DFT results

formula  space group  system  theory  remark  formation energy [eV per atom]
RuPt2AgAl4  R-3m  -  MACE-MPA-0 (machine-learned potential)  -  -0.70
Pt5CuAl4  P4/mmm, No. 123  -  DFT-r2SCAN  -  -0.89
GeSi5  C222, No. 21  -  DFT-r2SCAN  -  0.01
BaLaS2Cl  P4/nmm, No. 129  -  DFT-r2SCAN  -  -2.44
Sc6GeTe3Se2  C2/m, No. 12  -  DFT-r2SCAN  -  -1.48
MgPb3SnTe5  R3m  R3m order with 21% unlike pairs  GAM  doubtful: it includes the strain energy of another functional's geometry  -0.22
C6H6Br2N2O  P-1, No. 2  -  DFT (LDA)  doubtful: it includes the strain energy of another functional's geometry  -0.35
Y2RuZnC  P4/mmm, No. 123  -  PET-OMat-S (machine-learned potential)  -  -0.44